Computed values

Q: What does LAK + Boltzmann transport with a constant mean free path give for barium (#63) (at the r2SCAN equilibrium geometry, lattice constants ordered a < c < b) (remark: the same calculation in r2SCAN missed its lab check; the structure isn't fully relaxed; the lattice has imaginary phonons at 295 K in one or more functionals)?
A: The ordinary Hall effect (OHE) coefficient in a weak a-axis magnetic field at 295 K (negative for electrons) is 1.82 ×10⁻¹⁰ m³/C, the ordinary Hall coefficient R_0 at 295 K in a weak field parallel to b (negative for electron-like carriers) is 7.97 ×10⁻¹⁰ m³/C, the low-field ordinary R_H (295 K, H ∥ c) is 23.8 ×10⁻¹⁰ m³/C and the ordinary Hall effect (OHE) coefficient averaged over orientations at 295 K (weak field, negative for electrons) is 11.2 ×10⁻¹⁰ m³/C.

Task: estimate the transition-state theory on r2SCAN+rVV10 result for Mo(C6H6)2 adsorbed on bare (110) face of tungsten (in-plane cell area 1.13 nm²) (remark: a structure isn't fully relaxed; crowded by its periodic images; the adsorbed molecule has a nearly broken bond).
Answer: Arrhenius E_a for molecular desorption at 250 °C 5.39 eV, log₁₀ of the Arrhenius prefactor for desorption of the intact molecule, in s⁻¹, at 250 °C 19.2, log10 of the rate coefficient for molecular desorption in s⁻¹ at 150 °C -45.0, log10 of the rate coefficient for molecular desorption in s⁻¹ at 250 °C -32.7, log10 of the rate coefficient for molecular desorption in s⁻¹ at 350 °C -24.4 and log10 of the rate coefficient for molecular desorption in s⁻¹ at 450 °C -18.4

Task: estimate the ωB97M-V//ωB97X-D3(BJ) result for the gas-phase dissociation SiH(OH) → SiH + OH (remark: not checked against measurements).
Answer: bond strength (BDE, 0 K) 5.17 eV

Q: What does RPBE//rev-vdW-DF2 give for the formation of Mo(CO)3* and CO* from Mo(CO)4* on the Mo/N-terminated (001) facet of β-phase Mo2N (remark: this method puts whole depositions too far uphill; a bond is so stretched that an adsorbate may be little more than its pieces; a ligand is bound by another atom than usual)?
A: The reaction energy E_rxn, non-interacting separate adsorbates is 0.05 eV.

Task: estimate the CCSD(T)//ωB97X-D3(BJ) result for gaseous LaCl2(NCO) (name: dichloro(isocyanato)lanthanum) (remark: not checked against measurements).
Answer: vertical ionization potential 10.66 eV, first adiabatic ionization energy 9.98 eV, EA_vert 1.45 eV, adiabatic electron affinity E_ea 1.56 eV and vertical detachment energy of the anion 1.73 eV

Q: What does r2SCAN+rVV10 give for Pca2₁ Hf0.5Zr0.5O2 with 18.8% Sn on the cation sites (cell and ions relaxed to zero stress, single Hf13Zr13Sn6O64 SQS cell, single-domain state, 1 along the long axis, 3 along P measured from the fluorite phase) (remark: not checked against measurements; uncertain, as one strain is very soft)?
A: The piezoelectric charge constant d33 is -6.1 pm/V, the piezoelectric charge constant d31 is -15.9 pm/V, the piezoelectric charge constant d32 is -0.9 pm/V, the piezoelectric charge constant d15 is -9.1 pm/V and the piezoelectric charge constant d24 is 3.4 pm/V.

Q: What does r2SCAN molecular dynamics give for the recoil ejection of Cl from the surface of (111)-oriented Si slab with one Si-H bond per top atom, to which 1.7 HCl per nm² is then added (chlorine at a depth of 0.26 Å from the slab's highest atom, attached through 1 Cl–Si bond, recoiling perpendicularly outward, 0 K, 1.15 nm² cell) (remark: this method missed its lab check on differences between elements' cohesive energies; from the kinematics of one elastic head-on hit from behind, so not a sputtering threshold)?
A: The E_min for He ions to deliver the threshold recoil is 13.1 eV, the E_min for Ne ions to deliver the threshold recoil is 5.18 eV, the E_min for Ar ions to deliver the threshold recoil is 4.81 eV, the E_min for Kr ions to deliver the threshold recoil is 5.73 eV, the E_min for Xe ions to deliver the threshold recoil is 7.15 eV and the lowest primary electron energy able to impart the threshold recoil is 72.3 keV.

Q: What does harmonic transition-state theory on RPBE//rev-vdW-DF2 give for Al(CH2CHCH2)(CH3)2* → Al(CH3)2* + CH2CHCH2* on Al/Co-terminated CoAl(110) (remark: only an estimate, as no saddle converged)?
A: The log10(k_rev/s⁻¹) at 300 °C, per site at unit coverages is 11.0 and the log10 of the reactive sticking coefficient at 300 °C is 0.0.